DFT results

Y2PdPt [#31] was studied in DFT (r2SCAN), where its elastic constant (C11) equals 143 GPa, its elastic constant (C12) equals 87.3 GPa, its elastic constant (C13) equals 98.2 GPa, its elastic constant (C22) equals 119 GPa, its elastic constant (C23) equals 70.1 GPa and its elastic constant (C33) equals 146 GPa.
VSbO4 [Pnna] was studied in DFT (r2SCAN) (remark: elastically unstable), where its elastic constant (C44) equals 57.4 GPa, its elastic constant (C55) equals -2.3 GPa and its elastic constant (C66) equals 25.8 GPa.
Within r2SCAN+rVV10, C14H11N3S [#5] is found to have a mean Bader charge (C) of 0.12 e, a mean Bader charge (H) of 0.11 e, a mean Bader charge (N) of -1.00 e and a mean Bader charge (S) of 0.11 e.
BaNp2F8 [#12] was studied in r2SCAN shifted to the HSE06 gap, where its refractive index at 589 nm (at 30° from c) equals 1.60, its refractive index at 589 nm (at 18° from a) equals 1.64 and its refractive index at 589 nm (along b) equals 1.65.
Within DFT (r2SCAN), La3Pt4Ge2 [#12] is found to have an electrons per atom (filled shells, La 5d) of 2.0, a band centre from the Fermi level (filled shells, La 5d) of -2.73 eV, an electrons per atom (filled shells, La 4f) of 0.2, a band centre from the Fermi level (filled shells, La 4f) of -2.02 eV, an electrons per atom (filled shells, Pt 5d) of 9.0 and a band centre from the Fermi level (filled shells, Pt 5d) of -3.30 eV.
Hf2Au3 [#139] was studied in DFT (r2SCAN), where its computed band gap equals 0.00 eV.
Within DFT (r2SCAN), YAu3Ga2 [#12] is found to have a states at the Fermi level per eV per atom of its element (Y 4d) of 0.63, a states at the Fermi level per eV per atom of its element (Au 5d) of 0.091, a states at the Fermi level per eV per atom of its element (Ga 4s) of 0.042 and a states at the Fermi level per eV per atom of its element (Ga 4p) of 0.40.
CdBeS2 [#26] was studied in DFT (r2SCAN), where its mean Bader charge (Cd) equals 0.93 e, its mean Bader charge (Be) equals 1.68 e and its mean Bader charge (S) equals -1.30 e.
Within DFT (r2SCAN), L12 Hf3Al is found to have a shear modulus of 70.7 GPa, a Young's modulus of 175 GPa, a Poisson ratio of 0.24, a density of 11.6 g/cm³, a hydrostatic bulk modulus of 113 GPa and a universal anisotropy index of 0.47.
Within DFT (r2SCAN), Ni2RuRh2 [#164] is found to have a unscreened plasma energy of free electrons of 6.01 eV, a least unscreened plasma energy over polarisations of 4.12 eV, a lowest plasmon of 9.64 eV, a plasmonic quality −ε1/ε2 at 633 nm of 0.97, a sunlight absorbed by an opaque piece of 20 % and a daylight through a 10 nm film of 11 %.
TiVCAs [#164] was studied in DFT (r2SCAN), where its plasma frequency equals 2.82 eV, its rms Fermi velocity equals 3.88 ×10⁵ m/s, its resistivity times mean free path equals 25.1 ×10⁻¹⁶ Ω m², its lowest plasma frequency equals 2.77 eV, its highest plasma frequency equals 2.93 eV and its resistivity times mean free path along best axis equals 25.1 ×10⁻¹⁶ Ω m².
Within r2SCAN+U+rVV10, MnGe5Cl12 [#12] is found to have a volume of 24.9 Å³/atom.
ordered MgIn3.75Ga0.25 [#123] was studied in DFT (r2SCAN), where its elastic constant (C11) equals 58.1 GPa, its elastic constant (C12) equals 38.1 GPa, its elastic constant (C13) equals 39.0 GPa, its elastic constant (C33) equals 58.3 GPa, its elastic constant (C44) equals 9.7 GPa and its elastic constant (C66) equals 9.8 GPa.
Within r2SCAN + spin-orbit coupling, Li2Ba2TeO6 [#166] is found to have a valence spin splitting of 0.00 meV, a valence spin splitting coefficient α of 0.00 eV Å, a conduction spin splitting of 0.00 meV and a conduction spin splitting coefficient α of 0.00 eV Å.
Within r2SCAN+rVV10, CsCuBrCl [#63] is found to have a quadrupole coupling size (Cu) of 5.25 MHz, a highest NQR line (Cu) of 2.62 MHz, a field gradient Vzz (Br) of 18.3 ×10²¹ V/m², a field gradient's asymmetry (Br) of 0.54, a quadrupole coupling size (Br) of 137 MHz and a highest NQR line (Br) of 71.7 MHz.
Rb2K2HgBi2 [R-3m] was studied in r2SCAN+rVV10, where its electrons per atom (filled shells, Rb 4p) equals 6.0, its band centre from the valence band top (filled shells, Rb 4p) equals -12.13 eV, its electrons per atom (filled shells, K 3p) equals 6.0, its band centre from the valence band top (filled shells, K 3p) equals -14.73 eV, its electrons per atom (filled shells, Hg 5d) equals 9.9 and its band centre from the valence band top (filled shells, Hg 5d) equals -7.09 eV.
EuNiIO6 [#149] was studied in DFT (r2SCAN), where its permittivity at 633 nm (ε1) equals 4.2 and its permittivity at 633 nm (ε2) equals 0.24.
The 193Ir nuclear gamma resonance (NGR) spectrum of Nb4Ir5Ga [#47] was studied in DFT (r2SCAN), where its mean isomer shift against Ir metal equals 0.80 mm/s.
TiSn(BO3)2 [#148] was studied in DFT (r2SCAN), where its energy above hull equals 66 meV/atom, its cohesive energy equals 6.24 eV/atom, its density equals 4.24 g/cm³ and its formation energy with spin-orbit coupling equals -2.495 eV/atom.
SrCa2PbSe4 [#10] was studied in r2SCAN+rVV10, where its electron mass (along b) equals 0.28 m_e, its electron mass (at 8° from the normal to the ab plane) equals 0.39 m_e and its electron mass (at 8° from a) equals 0.87 m_e.
Within DFT (r2SCAN), MgHfPd6 [#123] is found to have an energy of formation of -0.70 eV/atom.
Within hybrid DFT (HSE06), Li5MnBr8 [#65] is found to have a sizes of the largest moments within atomic spheres (Mn) of 4.01 μB.
SrPdAuSi2 [#119] was studied in DFT (r2SCAN), where its quadrupole coupling size (Pd) equals 30.6 MHz, its highest NQR line (Pd) equals 9.18 MHz, its field gradient Vzz (Si) equals 1.05 ×10²¹ V/m² and its field gradient's asymmetry (Si) equals 0.73.
C15H17AgN2O2S [P-1] was studied in r2SCAN+rVV10, where its mean Bader charge (Ag) equals 0.57 e, its mean Bader charge (C) equals 0.07 e, its mean Bader charge (O) equals -1.40 e, its mean Bader charge (N) equals -1.40 e, its mean Bader charge (H) equals 0.05 e and its mean Bader charge (S) equals 3.17 e.
Tl2NiInF6 [#225] was studied in r2SCAN+U, where its energy above hull equals 129 meV/atom, its density equals 7.37 g/cm³ and its formation energy with spin-orbit coupling equals -2.113 eV/atom.
TiTaAl6 [#123] was studied in DFT (r2SCAN), where its elastic constant (C11) equals 241 GPa, its elastic constant (C12) equals 99.0 GPa, its elastic constant (C13) equals 52.0 GPa, its elastic constant (C33) equals 270 GPa, its elastic constant (C44) equals 114 GPa and its elastic constant (C66) equals 148 GPa.
Cs2KGaCl6 [#225] was studied in r2SCAN+rVV10, where its energy of formation equals -2.02 eV/atom.
Within DFT (r2SCAN), Ba2Mg2Pd [#15] is found to have a mean Bader basin volume (Ba) of 34.6 Å³, a mean Bader basin volume (Mg) of 24.0 Å³ and a mean Bader basin volume (Pd) of 49.0 Å³.
Within DFT (r2SCAN), LaNi4Au [#216] is found to have a field gradient Vzz (La) of 0.00 ×10²¹ V/m², a field gradient Vzz (Ni) of -0.82 ×10²¹ V/m², a field gradient's asymmetry (Ni) of 0.00, a quadrupole coupling size (Ni) of 3.23 MHz, a highest NQR line (Ni) of 1.61 MHz and a field gradient Vzz (Au) of 0.00 ×10²¹ V/m².
CuHfNS [#166] was studied in DFT (r2SCAN), where its computed least direct gap equals 1.75 eV and its computed band gap with spin-orbit coupling equals 1.08 eV.
Within hybrid DFT (HSE06), BaDyFe4O7 [#4] (remark: 4f levels left out) is found to have a computed least direct gap of 2.34 eV.
Within DFT (r2SCAN), Pd3ZnSb [#11] is found to have a states at the Fermi level of 0.38 per eV per atom.